ωB97M-V without VV10//ωB97X-D3(BJ) gives gaseous Mo(NMe2) (name: (dimethylamido)molybdenum) (remark: not checked against measurements) an isotropic static electronic polarizability of 15.8 Å^3.
HSE06 predicts that O interstitial in 2:1:1 (In:Ga:Zn) amorphous In-Ga-Zn oxide (at a site where it rests at charge 0 as a peroxide ion, with O bonded to In at 2.18 Å, Ga at 2.19 Å, In at 2.24 Å, and O bonded to In at 2.11 Å) (remark: a learned potential made the glass; not checked against measurements, and a related check on crystals missed; one site in one model) has a (0/-2) defect level above the top of the valence band of 1.51 eV.
rev-vdW-DF2 predicts that the reaction Ru(C6H6)(tmm)(g) + 11/2 O2(g) → Ru(s) + C6H6(g) + 4 CO2(g) + 3 H2O(g) (tmm: trimethylenemethane) (remark: this method missed its lab check, putting depositions too far uphill) has a ZPE-uncorrected reaction energy (electronic energies only) of -24.64 eV, a thermodynamic driving force as ΔG of reaction at 200 °C, each gas at 1 bar of -25.40 eV, a thermodynamic driving force as ΔG of reaction at 300 °C, each gas at 1 bar of -25.59 eV and a thermodynamic driving force as ΔG of reaction at 400 °C, each gas at 1 bar of -25.78 eV.
RPBE//r²SCAN+rVV10 gives the reaction La* + F* + CH3SH(g) → La(SCH3)* + HF(g) at a top La atom (originally bonded to 9 F) on LaF3(0001) (1.33 nm² cell) (remark: not checked against measurements) a reaction energy of ligand uptake of 0.99 eV.
transition-state theory on r²SCAN+rVV10 gives the reaction O-H* + MoO2(acac)2 → O-MoO2(acac)* + Hacac (MoO2(acac)2 = bis(acetylacetonato)dioxomolybdenum) on Mo native oxide, modeled as a-MoO3 with 4.1 OH/nm² (1.46 nm² cell, gas at 10 Pa) (remark: this method missed its lab check on sticking probabilities; from a constrained structure, not a true saddle; one patch of a glass that a learned potential made; with estimated vibrations) an activation energy of the reaction from the adsorbed state, from the local Arrhenius slope at 250 °C of 1.91 eV, a log10 of the forward prefactor in s⁻¹ at 250 °C, with the adsorbed state as the initial state of 11.1, a log10 of the first-order rate constant for reaction of the adsorbed species, in s⁻¹, at 250 °C of -7.3, a log10 of the rate constant of the reverse reaction in s⁻¹ at 250 °C of -0.7 and a log10 of the reaction probability per surface collision at 250 °C of -10.4.
ωB97M-V/SMD//B3LYP-D4 predicts that the wet-chemical step in which aqueous HF2⁻ breaks the Si-Br bond on post-halogen-etch silicon (modeled as the cluster Si(SiH3)3-Br) (3 further explicit waters, etchant at 1 mol/L, associative path) (remark: this method missed its lab check; rough, as its top isn't a saddle) has a gas-phase electronic energy component of the Gibbs free energy of activation at 25 °C of 134.6 kJ/mol, a continuum solvation contribution to the Gibbs energy of activation at 25 °C of -71.0 kJ/mol, a zero-point vibrational energy (ZPVE) contribution to the Gibbs energy of activation at 25 °C of -10.3 kJ/mol, a ΔH‡_thermal (25 °C, excl. ZPE) of 5.4 kJ/mol and an entropic contribution (−TΔS‡) to the Gibbs free energy of activation at 25 °C of -9.5 kJ/mol.
r²SCAN+rVV10 predicts that the reaction Si-H + HCl → Si-Cl + H2 of one molecule with one Si-H bond in a-SiC:H with 42 at.% H (modeled as Si40C44H60) (at one 1.48 Å bond picked as typical, with the attacked Si bonded to H at 1.48, C at 1.85, C at 1.87 and C at 1.89 Å, and the leaving H to 1 Si, in the product) (remark: the glass is a bond-switching model) has a net charge on the attacked Si by Bader partitioning of 2.79 e and a Bader effective charge of the Cl atom originating from the molecule of -0.77 e.
CCSD(T)//ωB97X-D3(BJ) predicts that gaseous As(tBu)Cl2 (name: (tert-butyl)dichloroarsine) (remark: not checked against measurements) has an AIE of 8.90 eV, an electron affinity (adiabatic) of 1.22 eV and a vertical photodetachment energy of the anion of 2.95 eV.
HSE06 predicts that the Nb_B defect in hexagonal BN has an emission FWHM at 300 K for hole capture in charge state 0 of 0.54 eV.
HISS gives an interstitial C defect in the near-interface region of a SiO2/4H-SiC(1-100) stack (5.7 Å into the amorphous SiO2 from interface 1, bonded to 1 O + 1 Si at charge +2, bonded to 1 O + 2 Si at charge -2) (remark: one site in one model; one charge is only metastable; includes a wider rearrangement of the stack; the same calculation in HSE06 missed its lab check) a Fermi level above the 4H-SiC VBM at which charge states 0 and -1 have equal formation energy of 3.96 eV.
r²SCAN with HSE06 band edges predicts that vanadium (V, which isn't a vacancy) on Si's site in α-Si3N4 in P31c (on the 6c site with 4 N neighbours at a mean 1.74 Å, in the growth that favours it most, with chemical potentials relative to the elements of -1.68 eV for V and -1.6 eV for Si) (remark: not checked against measurements) has a formation energy (charge +1, Fermi level at VBM) of -0.18 eV, a formation energy (charge 0, Fermi level at VBM) of 1.65 eV, a formation energy (charge -1, Fermi level at VBM) of 4.72 eV, a formation energy (charge -2, Fermi level at VBM) of 10.47 eV and a ΔH_f (E_F = E_VBM + E_g/2) of 1.65 eV.
RPBE//rev-vdW-DF2 gives the reaction W(CH3NCH2)(N(CH3)2)* → W(N(CH3)2)* + CH3NCH2* on W(110) (remark: this method puts whole depositions too far uphill) a ΔE of reaction with adsorbates at infinite separation of 0.59 eV.
r²SCAN+rVV10 predicts that oxygen-deficient Zn-doped rutile TiO2 (2 Ti-site Zn and 2 O vacancies in 8 f.u.) (lowest arrangement found, stress-free, space group P1, the ideal rutile cell's axes a ≤ b) (remark: not checked against measurements; the rutile cell is probably only metastable; undoped rutile TiO2 comes out much too soft; includes local shifts around the defects) has an average polar displacement of Ti along a of 0.001 Å, a mean polar off-centring of titanium along the b axis of 0.113 Å and an average polar displacement of Ti along c of 0.131 Å.
HSE06 ΔSCF gives a Zn atom (bonded to 3 O at 2.04 to 2.18 Å and 1 Ga at 2.41 Å; 3.4 Å from the defect's centre; 1.8 Å into the amorphous InGaZnO4 from the interface) at C on O's site with added H (charge +3; 0.3 Å into the amorphous InGaZnO4 from the interface) in a stack of a-Al2O3/a-InGaZnO4 stack (remark: atoms' shifts narrowly missed their lab check; one small model of the interface; includes a wider rearrangement of the stack; atoms move off their sites; a lower structure may be missing) a ΔE_B(Zn 2p) referenced to the average line position inside the a-InGaZnO4 layer without the defect of 0.63 eV.
r2SCAN predicts that Si on Zn's site with added H near the interface of amorphous HfO2 on amorphous InGaZn4O7 (2.3 Å into the amorphous InGaZn4O7 from interface 1) (remark: one site in one model; this method missed its lab check) has an oxygen-hydrogen bond length, charge state +3 of 0.981 Å, a harmonic O–H stretching wavenumber in charge state +3 of 3418 1/cm, an anharmonic ν̃(O–H) stretch, charge state +3 of 3161 1/cm, a harmonic ω(O-D) at charge state +3 of 2489 1/cm and an anharmonic fundamental O–²H stretch wavenumber, charge state +3 of 2352 1/cm.
r2SCAN gives a Zn atom (neighbours O at 1.92, 1.99, 2.25 and 2.37 Å; H at 1.72 Å; nearest metal Ga at 3.03 Å; 1.72 Å from the defect) at an O vacancy holding one H (charge +1; as H on metal; the missing O was bonded to 3 In and 1 Zn; nearest metals Zn at 2.1 Å, In at 2.1 Å, In at 2.6 Å, In at 2.8 Å and Ga at 3.0 Å) in amorphous InGaZnO4 (remark: not checked against measurements; a learned potential made the glass; the structure isn't a minimum in HSE06; without the cell's charged background, about 0.2 eV higher per unit of positive charge; with the core hole its sign may differ) an initial-state Zn 1s core-level binding energy shift relative to the Zn average in the defect-free film of 0.60 eV and a Zn 1s binding energy shift in the initial-state approximation, relative to the same atom without the defect of 0.62 eV.